| formula | space group | system | theory | remark | result | lab value |
|---|---|---|---|---|---|---|
| Sc3Pd2Ni | P4/mmm | -3% uniaxial strain along [110] | r²SCAN | - | average Poisson strain 1.033 % | - |
| La5Te | P4/mmm, no. 123 | - | HISS | - | computed band gap E_g 0.00 eV | - |
| Ba3SrTaNbO9 | P3m1, no. 156 | - | MACE-MPA-0 (machine-learned potential) | - | volume per atom 16.2 Å³ per atom | - |
| MgSeO4 | I-4, no. 82 | - | BLYP | doubtful: it includes the strain energy of another functional's geometry | formation enthalpy -1.39 eV per atom | MgSeO4 (phase not stated): formation enthalpy -968.51 kJ/mol, or -1.673 eV/atom (298 K) |